Calculated properties

| Compound | Case | Functional | Remark | E_a from the adsorbed state [eV] | Transition state energy with respect to the separated reactants [eV] | Reverse activation barrier relative to the adsorbed products [eV] | Largest cumulative energy rise from any state to a later one on the reaction and desorption pathway [eV] |
|---|---|---|---|---|---|---|---|
| α-cristobalite SiO2(101) with an F coverage of 4.9 nm⁻² | ligand transfer F* + CH3OH → OCH3* + HF, which hands OCH3 to a top Si atom (originally bonded to 3 O and 1 F), 1.63 nm² cell | HSE06-D3(BJ)//r²SCAN+rVV10 | r2SCAN+rVV10 missed its lab check on barriers | 1.21 | 0.85 | 0.90 | 1.21 |